LaSbIn2O6 (P-3m1) by WC => hole mass (harmonic mean over directions) 1.605 m_e
In4PAs3 (R3m), P = 2 GPa by GFN1-xTB (tight binding) => volume 26.8 Å³/atom